DFT results

Within BEEF-vdW on rev-vdW-DF2 geometries, an ordered monolayer of the carboxylic acid C7H6O2 (R-COOH → RCOO* + ½ H2, R = phenyl) on clean Rh(111) single-crystal surface (4.02 molecules per nm², 2 per cell) (remark: not checked against measurements) is found to have a per-molecule reaction energy ΔEr (from the uncoated surface and gaseous reactant, ΔEr < 0 favorable) of -0.90 eV and a work function Φ of the uncoated substrate of 5.36 eV.